{"compound": "ScTiN", "space_group": "Pnma", "system": "neutral N vacancy, 24-atom cell, from the pure elements", "method": "GGA-PBEsol", "energy of formation [eV]": 4.7}
{"compound": "K2S2O5", "space_group": "P21/m", "system": "neutral K vacancy (site 2 of 2), 36-atom cell, from the pure elements", "method": "HSE", "remark": "doubtful: it includes the strain energy of another functional's geometry", "energy of formation [eV]": 4.6}
{"compound": "bismuth indium nickel oxide BiInNi2O6", "space_group": "R3", "system": "neutral O vacancy (VO) (next to 2 Ni), 40-atom supercell, referenced to the pure elements", "method": "GGA-PBEsol", "remark": "doubtful: the cell isn't fully relaxed", "energy of formation [eV]": 1.6}
{"compound": "FeB-type YCu", "space_group": "Pnma", "system": "neutral Cu interstitial, 32-atom cell, Cu-rich", "method": "r²SCAN", "energy of formation [eV]": 1.0}
{"compound": "In6AlSb7", "space_group": "I-4m2", "system": "neutral In vacancy (site 3 of 3), 28-atom cell, from the pure elements", "method": "r²SCAN", "energy of formation [eV]": 3.0}
{"compound": "ScAsSe", "space_group": "I4/mmm", "system": "neutral Sc vacancy (VSc), 30-atom supercell, referenced to the pure elements", "method": "DFT-LDA", "remark": "doubtful: it includes the strain energy of another functional's geometry", "energy of formation [eV]": 5.5}
{"compound": "strontium copper manganese selenide SrCuMnSe3", "space_group": "P21/m", "system": "neutral Se vacancy (VSe) (next to 3 Mn), 24-atom supercell, referenced to the pure elements", "method": "PET-OMat-S (machine-learned potential)", "energy of formation [eV]": 1.1}
{"compound": "Li2PdBr6", "space_group": "P-31m", "system": "neutral Li-on-Br antisite, 27-atom cell, from the pure elements", "method": "rVV10", "energy of formation [eV]": -1.2}
{"compound": "yttrium scandium iridium telluride Y3Sc3IrTe2", "space_group": "P31m", "system": "neutral N at an interstitial site (N_i), 27-atom supercell, referenced to the pure elements", "method": "BLYP", "remark": "doubtful: it includes the strain energy of another functional's geometry", "energy of formation [eV]": -2.8}
{"compound": "Cd3Hg3Se2Te4", "space_group": "P1", "system": "neutral H at an interstitial site (H_i), 24-atom supercell, referenced to the pure elements", "method": "WC", "remark": "doubtful: it includes the strain energy of another functional's geometry", "energy of formation [eV]": 0.8}
{"compound": "Zr-Ni-Ga compound ZrNi4Ga", "space_group": "F-43m", "system": "neutral Ni vacancy (VNi), 24-atom supercell, referenced to the pure elements", "method": "GGA-PBEsol", "energy of formation [eV]": 1.5}
{"compound": "calcium copper arsenide CaCu6As2", "space_group": "P4/mmm", "system": "neutral As-on-Cu antisite defect (AsCu) (12-fold site), 36-atom supercell, referenced to the pure elements", "method": "optPBE-vdW", "remark": "doubtful: it includes the strain energy of another functional's geometry", "energy of formation [eV]": 0.0}
{"compound": "MnFeCo2Ni4", "space_group": "P4mm", "system": "neutral Fe vacancy, 32-atom cell, from the pure elements", "method": "SevenNet-l3i5 (machine-learned potential)", "energy of formation [eV]": 1.4}
{"compound": "yttrium telluride Y8Te", "space_group": "P-62m", "system": "neutral Xe at an interstitial site (Xe_i), 27-atom simulation cell, Y-rich chemical potentials", "method": "r²SCAN+D3(BJ)-ATM+SOC", "remark": "doubtful: it includes the strain energy of another functional's geometry", "energy of formation [eV]": 4.1}
{"compound": "tin zirconium molybdenum sulfide SnZr2MoS8", "space_group": "C2/m", "system": "neutral Zr interstitial (Zr_i), 24-atom supercell, referenced to the pure elements", "method": "mBEEF", "remark": "doubtful: it includes the strain energy of another functional's geometry", "energy of formation [eV]": -3.1}
{"compound": "Ca-Pd-Ag compound Ca3PdAg2", "space_group": "P4/mmm", "system": "neutral Ag vacancy (VAg), 24-atom supercell, referenced to the pure elements", "method": "r²SCAN", "energy of formation [eV]": 0.7}
{"compound": "La-Au-Ag-Al compound La2Au3AgAl4", "space_group": "P-4m2", "system": "neutral Al vacancy (VAl) (site 1 of 3), 30-atom supercell, referenced to the pure elements", "method": "MS-PBEl", "remark": "doubtful: it includes the strain energy of another functional's geometry", "energy of formation [eV]": 2.3}
{"compound": "Ti6PdIn", "space_group": "Pm-3", "system": "neutral In vacancy, 32-atom cell, from the pure elements", "method": "BLYP", "remark": "doubtful: it includes the strain energy of another functional's geometry", "energy of formation [eV]": 2.2}
{"compound": "HfSnS2Te2", "space_group": "P3m1", "system": "neutral Te-on-Sn antisite defect (TeSn) (next to 6 Te), 36-atom supercell, referenced to the pure elements", "method": "rev-vdW-DF2", "remark": "doubtful: it includes the strain energy of another functional's geometry", "energy of formation [eV]": 0.5}
{"compound": "Ag2TeS", "space_group": "Cmc21", "system": "neutral H at an interstitial site (H_i), 32-atom supercell, referenced to the pure elements", "method": "r²SCAN+D4", "remark": "doubtful: it includes the strain energy of another functional's geometry", "energy of formation [eV]": 0.3}
{"compound": "Ga6P3As2Sb", "space_group": "Pm", "system": "neutral Ga vacancy (VGa) (site 1 of 6), 24-atom supercell, referenced to the pure elements", "method": "r²SCAN+D3(BJ)", "remark": "doubtful", "energy of formation [eV]": 4.0}
{"compound": "Mo-Ru-Al compound Mo5RuAl2", "space_group": "P-4m2", "system": "neutral Al-on-Ru antisite defect (AlRu), 32-atom supercell, referenced to the pure elements", "method": "r²SCAN+rVV10", "energy of formation [eV]": 0.7}
{"compound": "Cd2SSe", "space_group": "Pmm2", "system": "neutral Se vacancy (site 1 of 3), 32-atom cell, from the pure elements", "method": "HSE", "remark": "doubtful: it includes the strain energy of another functional's geometry", "energy of formation [eV]": 3.0}
{"compound": "HgZnSSe", "space_group": "R3m", "system": "neutral S vacancy, 28-atom cell, from the pure elements", "method": "r²SCAN", "energy of formation [eV]": 1.8}